DFT results

| compound | space group | system | method | result |
|---|---|---|---|---|
| cotunnite-type calcium dihydride | - | neutral vacancy on the H sublattice (VH) (11-fold site), supercell of 24 atoms | DFT (PBEsol) | mean outward shift of the defect site's first shell of neighbours 0.006 Å; largest shift of a host atom 0.052 Å |
| C | R-3m | neutral C vacancy (site 1 of 2), 36-atom cell | rev-vdW-DF2 | mean outward shift of the defect site's first shell of neighbours 0.045 Å |